Simulation summary

HSE06 gives a Si vacancy near the interface of SiO2 on 4H-SiC(11-20) (3.8 Å into the 4H-SiC from interface 1, at a site bonded to 4 C) (remark: one site in one model; this method missed its lab check) a vertical -1-to--2 level measured from the valence band maximum of 4H-SiC of 2.82 eV, a relaxation energy after the vertical transition from charge -1 to -2 of 0.42 eV, a vertical -2-to--1 level measured from the valence band maximum of 4H-SiC of 2.02 eV, a relaxation energy after the vertical transition from charge -2 to -1 of 0.39 eV and a configuration coordinate displacement ΔQ for the -1/-2 transition of 1.1 amu^½ Å.